Calculations on cubic TiPtAuAl (space group #216) with DFT (r2SCAN) yield a CIE L* of 71, an a* of -1, a CIELAB yellow-blue coordinate b* of 0.00 and a CIE 1976 a,b chroma of 1.
Calculations on tetragonal LaNiRhSnAs (space group #129) with DFT (r2SCAN) yield a CIE L* of 76, an a* of 1, a CIELAB yellow-blue coordinate b* of 3 and a CIE 1976 a,b chroma of 3.
With r²SCAN+rVV10, we obtain for rhombohedral PdPt3Se8 (space group #166) a CIE L* of 74, an a* of 0.00, a CIELAB yellow-blue coordinate b* of -1 and a CIE 1976 a,b chroma of 1.
With DFT (r2SCAN), we obtain for Mg2Ir2Al (space group P4/mbm) a CIE L* of 80, an a* of -5, a CIELAB yellow-blue coordinate b* of 8 and a CIE 1976 a,b chroma of 10.
Calculations on YPtCu (space group Cmcm) with DFT (r2SCAN) yield a CIE L* of 75, an a* of 2, a CIELAB yellow-blue coordinate b* of 1 and a CIE 1976 a,b chroma of 2.
Calculations on rhombohedral BaAg2Zn (space group #166) with DFT (r2SCAN) yield a CIE L* of 85, an a* of 1, a CIELAB yellow-blue coordinate b* of 5 and a CIE 1976 a,b chroma of 5.
With DFT (r2SCAN), we obtain for CaPtAg (space group Imma) a CIE L* of 76, an a* of 7, a CIELAB yellow-blue coordinate b* of -4 and a CIE 1976 a,b chroma of 8.
Calculations on orthorhombic Ca3Rh4P4 (space group #71) with DFT (r2SCAN) yield a CIE L* of 76, an a* of -1, a CIELAB yellow-blue coordinate b* of 6 and a CIE 1976 a,b chroma of 6.